{"compound": "O-doped Al Σ5 (310)[001] symmetric tilt grain boundary (fcc)", "system": "one solute atom per 1.01 nm²", "method": "DFT-PBEsol", "remark": "the same calculation in r2SCAN missed its lab check", "solute binding energy at the most stable site relative to an interstitial site in bulk Al, negative if bound [eV]": -0.13}